Calculated properties

HSE06 hybrid DFT gives a (110) slab of CoCl₂·H₂O (space group Pna2₁) (Cl-terminated, with H beneath, from the bulk band edges) an electron affinity of 3.93 eV.

r2SCAN meta-GGA gives a (101) slab of Sr₃Ru₂O₇ (space group I4/mmm) (terminated by half a plane of Sr, with O, Sr and O beneath) a tensile surface stress averaged over directions of 1.5 N/m.

HSE06 hybrid DFT gives the (001) surface of HgC4N3H5Cl2 (space group P21/m) (ending in H over C and 2 H, from the bulk band edges) an electron affinity of 2.64 eV.

r2SCAN+rVV10 with HSE06 band edges gives Se vacancy in 3R-MoSeS (space group R3m) (in the growth that favours it most) a formation energy with Fermi level at valence band top (charge 0) of 1.56 eV, a formation energy with Fermi level at valence band top (charge -1) of 2.31 eV, a formation energy with Fermi level at valence band top (charge -2) of 3.52 eV and a formation energy with Fermi level at valence band top (charge -3) of 5.54 eV.